Calculated properties

r²SCAN predicts that the (10-10) face of TiWP2 (titanium tungsten phosphide) (P-3m1) (film thickness 11.0 Å) has a work function of 4.65 eV.
HSE gives the (110) face of HfTi4C2N3 (I4mm) (film thickness 4.3 Å) a work function of 2.64 eV.
HSE predicts that the (11-20) face of Hf4SbAs2P (P-6m2) (film thickness 5.6 Å) has a work function of 4.14 eV.
GGA-PBEsol gives the (010) face of Pd-In compound Pd2In (Pnma) (film thickness 8.4 Å) a work function of 4.57 eV.
HSE12s gives the (001) face of Re-Al compound ReAl12 (Im-3) (film thickness 3.7 Å) a work function of 4.20 eV.
SOGGA gives the (010) surface of Y6RuRh5 (Cmmm) (21.5 Å film) a work function of 3.60 eV.
r²SCAN predicts that the (100) surface of Ni2CuIn (I-4m2) (7.5 Å film) has a work function of 4.51 eV.
r²SCAN predicts that the (110) face of Mg-Au-Al compound MgAu7Al2 (I4/mmm) (film thickness 8.5 Å) has a work function of 4.61 eV.
LDA gives the (110) face of Sc-Ni-Zn compound Sc3NiZn2 (P4/mmm) (film thickness 9.1 Å) a work function of 3.79 eV.
HSE predicts that the (010) surface of Pt5Ag (Cmmm) (11.8 Å film) has a work function of 5.74 eV.
HSE predicts that the (10-10) face of MgVN2 (magnesium vanadium nitride) (R-3m) (film thickness 5.8 Å) has a work function of 4.02 eV.
r²SCAN predicts that the (100) face of Pt-Ag compound PtAg3 (I4/mmm) (film thickness 4.0 Å) has a work function of 4.62 eV.
GGA-PBEsol predicts that a (100) film of SmCoGe (samarium cobalt germanide) (around 11 angstroms thick, outermost germanium swapped out for tin) (remark: doubtful) has a work function of 4.28 eV.
HSE predicts that the (010) face of Y-Hf-Ni-Al compound YHfNi2Al4 (Amm2) (film thickness 6.1 Å) has a work function of 4.13 eV.
HSE predicts that a (110) film of Ti-Ta-Bi compound Ti2TaBi (around 12 angstroms thick, outermost bismuth swapped out for antimony) has a work function of 4.27 eV.
r²SCAN+rVV10 predicts that the (100) face of Hf-Ni-Sn compound Hf2Ni2Sn (P42/mnm) (film thickness 7.0 Å) has a work function of 3.97 eV.
HSE gives the (110) surface of Zr4TiZn5 (P4/mmm) (4.6 Å film) a work function of 4.10 eV.
rVV10+SOC predicts that the (001) surface of UB2C (Pmma) (4.1 Å film) has a work function of 4.61 eV.
LDA predicts that the (100) face of La-Ga compound LaGa3 (C2/m) (film thickness 10.9 Å) has a work function of 3.95 eV.
GGA-PBEsol gives the (110) face of Y-Ga-Al compound Y5GaAl4 (P4/mmm) (film thickness 7.5 Å) a work function of 3.70 eV.
rMS-RPBEl gives the (10-10) face of Sc6IrSb2 (scandium iridium antimonide) (P-62m) (film thickness 19.8 Å) a work function of 3.04 eV.
HSE predicts that the (11-20) face of Fe-Co compound FeCo3 (R-3m) (film thickness 4.9 Å) (remark: doubtful) has a work function of 4.19 eV.
HISS gives the (110) face of Hf-Pd-Cu compound HfPdCu (I4mm) (film thickness 11.9 Å) a work function of 4.42 eV.
GGA-PBEsol gives the (101) face of Nb-V-Ga compound Nb4VGa3 (I4/mcm) (film thickness 11.1 Å) a work function of 4.08 eV.
BEEF-vdW predicts that the (11-20) face of Mg-Y-Au-Zn compound MgYAu4Zn2 (R-3m) (film thickness 11.2 Å) has a work function of 4.37 eV.
GGA-PBEsol predicts that the (001) surface of CoNi2Sn4 (C2/m) (15.0 Å film) has a work function of 4.18 eV.
GGA-PBEsol predicts that the (100) face of Ta-Ni-Al compound TaNi2Al5 (I4/mmm) (film thickness 5.9 Å) has a work function of 4.47 eV.
MS-PBEl gives the (100) face of marcasite-type OsTe2 (film thickness 5.3 Å) a work function of 4.60 eV.
optPBE-vdW gives the (101) face of CaTaGe (calcium tantalum germanide) (P4/nmm) (film thickness 14.3 Å) a work function of 2.83 eV.
GGA-PBEsol gives the (110) face of B2 HfRu (film thickness 18.1 Å) a work function of 4.39 eV.
LDA gives the (100) surface of Ti3Al (I4/mmm) (5.9 Å film) a work function of 4.00 eV.
rev-vdW-DF2 predicts that the (11-20) face of Hf2CSb (P63/mmc) (film thickness 5.1 Å) has a work function of 4.13 eV.